r2SCAN+U run on W8HgCu7O32 in C2 finished: volume = 11.2 Å³ per atom
DFT (r2SCAN) run on Rh3Mn4Te4 in R3m finished: G-modulus = 28 GPa, elastic modulus = 75 GPa
DFT (r2SCAN) run on Rh3Zr7B16 in R-3m, (0001)-oriented surface finished: surface energy σ = 1.87 J m-2
DFT-PBEsol run on BaZnO2 in P3121 finished: G-modulus = 34 GPa, elastic modulus = 92 GPa
DFT-PBEsol run on Ti7O3 in P63 finished: volume = 12.4 Å³ per atom
DFT (r2SCAN) run on Ru2Mo2Ti3 in R-3m finished: G-modulus = 113 GPa, elastic modulus = 289 GPa
DFT (r2SCAN) run on PtIr2W8C7 in P-6m2 finished: magnetization M = 0.00 μB/atom
DD-r2SCANH with spin-orbit coupling run on HfCu4Te4 in I-42m finished: offset of the lowest direct gap above the band gap computed with DD-r²SCANH = 0.28 eV